Simulation summary

monoclinic As2Se3 [P21/c], point defect Mo_As, 4e position, CN = 3 (Se), average neighbour distance 2.43 Å by DD-RSH-CAM (remark: a lower state may be missing) -> zero-phonon line energy E_ZPL for capture of an electron by the defect with charge +1 1.74 eV, lattice relaxation energy for electron capture by the +1 charge state 0.40 eV, ⟨ħω⟩ (e⁻ capture, initial q = +1) 22 meV, lower bound on the HR factor for electron capture at charge +1 18.3, classical energy barrier to non-radiative electron capture by the defect in charge state +1 1.10 eV, photoluminescence peak energy for radiative recombination of a conduction-band electron with the defect in charge state +1 1.33 eV